{"compound": "FePt2Ni", "space_group": "Pmmm", "method": "RPBE", "total magnetic moment per atom [μB/atom]": 1.07}
{"compound": "In2Al4PAs5", "space_group": "P3m1", "system": "Zn_Al defect (next to 2 Al, 3 As and 3 P), site fraction 1/12", "method": "DFT-PBEsol", "length of lattice vector a [Å]": 3.792, "unit-cell parameter c [Å]": 18.60, "mean dopant–neighbour distance over the 8 closest atoms [Å]": 2.677, "per-atom volume change ΔV/V_0 [%]": 0.032}
{"compound": "ordered Ga0.5Al0.5P0.25As0.75", "space_group": "P3m1", "system": "P_i^{0} defect, 32 atoms per supercell, pure elements as reference", "method": "MACE-MPA-0 (machine-learned potential)", "defect formation energy [eV]": 2.15}
{"compound": "ZnCd3S4", "space_group": "P-43m", "method": "PBEsol+D3(BJ)", "bulk modulus K [GPa]": 68}
{"compound": "Ba2N(11-20)", "space_group": "R-3m", "system": "t_film = 5.9 Å", "method": "DFT-r2SCAN", "average DOS within approximately ±0.2 eV of the Fermi level [states/eV per atom]": 0.596}
{"compound": "InGaZnO4", "space_group": "R3m", "system": "(11-20) surface, 6.7 Å film", "method": "HSE06@PBE", "electron affinity (EA) [eV]": 4.61}
{"compound": "ordered In0.5Ga0.5Sb", "space_group": "Cm", "method": "MACE-MPA-0 (machine-learned potential)", "formation energy per atom [eV atom⁻¹]": 0.00}
{"compound": "ordered Ge1.5Si1.5N4", "space_group": "C2", "system": "O_N defect (site 1 of 4), with 12.5% oxygen", "method": "DFT-PBE", "length of lattice vector a [Å]": 9.516, "lattice parameter b [Å]": 6.628, "unit-cell parameter c [Å]": 6.829, "mean dopant–neighbour distance over the 3 closest atoms [Å]": 1.930, "per-atom volume change ΔV/V_0 [%]": 3.324}
{"compound": "SrPbBa2Ti4O12", "space_group": "I4/mmm", "method": "DFT-PBEsol", "volumetric mass density [g/cm3]": 6.478, "average distance from each atom to its closest neighbor [Å]": 2.123, "length of lattice vector a [Å]": 5.571, "unit-cell parameter c [Å]": 15.74, "mean interatomic distance between strontium and its 12 nearest neighbouring atoms [Å]": 2.759, "mean interatomic distance between lead and its 12 nearest neighbouring atoms [Å]": 2.771}
{"compound": "Cd8SeS3Te4", "space_group": "P3m1", "method": "DFT-HSE06", "calculated band gap [eV]": 0.96}
{"compound": "orthorhombic MgSiN2(010)", "system": "t_film = 6.5 Å", "method": "DFT-PBE", "average distance from each atom to its closest neighbor [Å]": 1.780, "film thickness t from the outermost nuclear positions [Å]": 5.294, "minimum nearest-neighbour distance [Å]": 1.649}
{"compound": "ordered SnTe1.5Se0.5", "system": "2D slab", "method": "r²SCAN+D3(BJ)", "formation energy per atom [eV atom⁻¹]": -0.12}
{"compound": "Ge2SbGaSe5", "space_group": "P3m1", "method": "DFT-r2SCAN", "remark": "doubtful: it includes the strain energy of another functional's geometry", "formation energy per atom [eV atom⁻¹]": -0.25}
{"compound": "Cd2Hg3ZnSe3Te3", "space_group": "Cm", "method": "DFT-r2SCAN", "volumetric mass density [g/cm3]": 6.714, "average distance from each atom to its closest neighbor [Å]": 2.667, "length of lattice vector a [Å]": 16.55, "lattice parameter b [Å]": 4.442, "unit-cell parameter c [Å]": 10.57, "conventional unit cell angle β [°]": 105.7}
{"compound": "YAlO3", "space_group": "R-3c", "method": "DFT-PBEsol", "maximum zone-centre phonon frequency ω_max of the modelled cell [1/cm]": 763.4}
{"compound": "BiSbSeTe2", "space_group": "R3m", "system": "2D slab, 1 ML", "method": "revPBE+D3(BJ)", "energy of cleavage [J m-2]": 0.68}
{"compound": "SrAgSF(100)", "space_group": "P4/nmm", "system": "t_film = 4.0 Å", "method": "DFT-r2SCAN", "electron affinity (EA) [eV]": 3.17}
{"compound": "alpha-NaS", "system": "Cl_S defect (site 2 of 2), with 5.56% chlorine", "method": "DFT-PBEsol", "length of lattice vector a [Å]": 7.496, "unit-cell parameter c [Å]": 5.444, "average distance from the dopant site to its nearest neighbor [Å]": 2.808, "per-atom volume change ΔV/V_0 [%]": 0.824}
{"compound": "ordered Sc0.6Ga0.4N(110)", "space_group": "I4/mmm", "system": "t_film = 6.6 Å", "method": "DFT-PBEsol", "E_vac − E_VBM [eV]": 3.98}
{"compound": "2H epsilon-GaSe", "system": "2D slab, layer count 4", "method": "HSE06@PBE", "calculated direct band gap [eV]": 1.791, "measured": "bulk GaSe (ε, P-6m2): smallest direct gap 2.03 eV (single crystal, optical absorption)"}
{"compound": "CdZnS2", "space_group": "Pm", "system": "neutral Cd vacancy (site 3 of 3), 24-atom cell, from the pure elements", "method": "DFT-PBE", "defect formation energy [eV]": 3.70}
{"compound": "RbKSn2O3", "space_group": "R-3m", "system": "Sb_Sn defect, +1% biaxial strain in the (0001) plane (indexed on the ordered cell), 25% Sb doping", "method": "LAK", "calculated width of the largest electronic gap close to E_F [eV]": 1.117, "calculated E_LUMO − E_HOMO [eV]": 0.000}
{"compound": "Cu2GeSe3", "space_group": "Cc", "system": "V_Se^{0} defect (site 3 of 3), 36 atoms per supercell, pure elements as reference", "method": "RPBE", "remark": "doubtful: it includes the strain energy of another functional's geometry", "defect formation energy [eV]": 1.20}
{"compound": "wurtzite CdTe(11-20)", "space_group": "P6_3mc", "system": "t_film = 9.3 Å", "method": "DFT-PBE", "E_vac − E_VBM [eV]": 5.44, "measured": "CdTe (F-43m): ionisation energy 5.8 eV"}